Simulation summary

r2SCAN, of the electrons alone, at long wavelengths run on Cs2PoS2 (space group Immm) finished: refractive index = 2.376, birefringence = 0.941
r2SCAN, of the electrons alone, at long wavelengths run on CsCaTaO4 (space group R-3) finished: refractive index = 1.646, birefringence = 0.014
r2SCAN, of the electrons alone, at long wavelengths run on Ca2WO5 (calcium tungsten oxide) (space group P21/c) finished: refractive index = 2.036, birefringence = 0.033
r2SCAN, of the electrons alone run on ThPtGe (thorium platinum germanide) (space group F-43m) finished: refractive index = 4.945, birefringence = 0.000
r2SCAN, of the electrons alone, at long wavelengths run on NaMgF3 (sodium magnesium fluoride) (space group Pm-3m) finished: refractive index = 1.368, birefringence = 0.000 [observed: NaMgF3 (neighborite, Pnma): refractive index 1.364 (at 589 nm, mean, nearly isotropic), size of the birefringence 0.003 (at 589 nm)]
r2SCAN, of the electrons alone, at long wavelengths run on PbN3Br (space group Pnma) finished: refractive index = 2.236, birefringence = 0.315
r2SCAN, of the electrons alone, at long wavelengths run on ErSc3O6 (erbium scandium oxide) (space group R3) finished: refractive index = 2.064, birefringence = 0.067
r2SCAN, of the electrons alone, at long wavelengths run on YAlF6 (yttrium aluminum fluoride) (space group R-3) finished: refractive index = 1.398, birefringence = 0.003
r2SCAN, of the electrons alone, at long wavelengths run on LuBiMoO6 (space group Pca21) finished: refractive index = 2.250, birefringence = 0.054
r2SCAN, of the electrons alone run on zinc-blende GaP (space group F-43m) finished: refractive index = 3.060, birefringence = 0.000 [observed: refractive index 3.31 (visible)]
r2SCAN, of the electrons alone, at long wavelengths run on Sr3O4 (space group Imm2) finished: refractive index = 1.822, birefringence = 0.065
r2SCAN, of the electrons alone, at long wavelengths run on Ac2BeO4 (actinium beryllium oxide) (space group P21/c) finished: refractive index = 2.075, birefringence = 0.043